Calculated properties

r2SCAN predicts that Pb substituting for In in Yb2Pd2In (P4/mbm) (1 in 6) has an energy of substitution of 0.19 eV.
TM predicts that Se substituting for Te (site 1 of 3) in a sheet of Ta2Te3 (1 in 18) has an energy of substitution of -0.61 eV.
r2SCAN gives a substitutional Te impurity at the Se site (Te_Se) (site 3 of 4) in a sheet of PtSSe (sublattice concentration 1/12) an energy of substitution of 0.20 eV.
LDA predicts that a substitutional Bi impurity at the Ag site (Bi_Ag) in chalcopyrite AlAgS₂ (sublattice concentration 1/8) (remark: doubtful: it includes the strain energy of another functional's geometry) has an energy of substitution of 2.34 eV.